rev-vdW-DF2 predicts that CNC(CH2)NC/Ru(0001) has a net Bader charge on the adsorbate of -1.32 e, a work function change on adsorption (one adsorbate per 1.02 nm²) of -0.06 eV and a highest harmonic wavenumber of the adsorbate of 3082 cm-1.

r2SCAN+rVV10 predicts that BCl3 on a-SiO2 with 2.1 Me3SiO and 2.1 OH per nm² (adsorbed as the whole molecule, 0.69 per square nanometre) (remark: distant slab atoms move, so it may depend on the cell's size; one small patch, and a learned potential made the glass; the surface is metastable, as it has a lower form; at best metastable, as a reacted form is lower in r2SCAN+rVV10) has a net Bader charge on the adsorbate of -0.02 e and a vacuum level shift on adsorption of 0.27 eV.

rev-vdW-DF2 gives H2 on Mo(110) with 10.7 preadsorbed O atoms per nm² (1.12 nm² surface supercell) (remark: the layer has a lower arrangement that the search missed) a net Bader charge on the adsorbate of -0.07 e, a work function change on adsorption of -0.09 eV and a highest harmonic wavenumber of the adsorbate of 2989 cm-1.